| Crystal | Symmetry | Functional | Photon energy at which the interband ε2 reaches 1 for the best-conducting or the mean polarization [eV] |
|---|---|---|---|
| InSn2Te3 | P-3m1 | r2SCAN, for the best-conducting or the mean polarisation | 0.33 |